r²SCAN+rVV10 run on monoclinic C8H8Br2 [P21/c] (remark: without LO-TO splitting) finished: ω_max(Γ) = 3174 cm^-1
r²SCAN run on trigonal BaCaO8S2 [P-3m1] (remark: has imaginary modes; without LO-TO splitting) finished: ω_max(Γ) = 1189 cm^-1